cubic Mo3Al [Pm-3n, cubic], solute Ni atoms, chemical-potential range limited by precipitation of the pure elements or by vacancies forming spontaneously, without other compounds as competing phases / r2SCAN (remark: this method missed its lab check; this route is in doubt) / activation energy for Mo-vacancy-mediated diffusion at equilibrium under Mo-rich conditions, referenced to the most stable site 6.74 eV / Q (V_Mo mechanism, equilibrium, Al-rich, from the most stable site) 5.43 eV
hexagonal MoC [P-6m2, hexagonal], solute Cr atoms, chemical-potential range limited by precipitation of the pure elements or by vacancies forming spontaneously, without other compounds as competing phases / PBEsol on r2SCAN geometries (remark: the same calculation in r2SCAN missed its lab check) / activation energy for Mo-vacancy-mediated diffusion at equilibrium under Mo-rich conditions, referenced to the most stable site 9.39 eV / Q (V_Mo mechanism, equilibrium, C-rich, from the most stable site) 8.94 eV
tetragonal MoSi2 [I4/mmm, tetragonal], solute Fe atoms, chemical-potential range limited by precipitation of the pure elements or by vacancies forming spontaneously, without other compounds as competing phases / PBEsol on r2SCAN geometries (remark: the same calculation in r2SCAN missed its lab check; may not be converged with the cell's size; this route is in doubt) / activation energy for Mo-vacancy-mediated diffusion at equilibrium under Mo-rich conditions, referenced to the most stable site 9.83 eV / Q (V_Mo mechanism, equilibrium, Si-rich, from the most stable site) 8.03 eV
orthorhombic MoN [Pnma, orthorhombic], solute Na atoms, chemical-potential range limited by precipitation of the pure elements or by vacancies forming spontaneously, without other compounds as competing phases / optB86b-vdW on r2SCAN geometries (remark: the same calculation in r2SCAN missed its lab check; the perfect host can distort, which makes this less sure; this route is in doubt) / activation energy for Mo-vacancy-mediated diffusion at equilibrium under Mo-rich conditions, referenced to the most stable site 3.79 eV / Q (V_Mo mechanism, equilibrium, N-rich, from the most stable site) 2.72 eV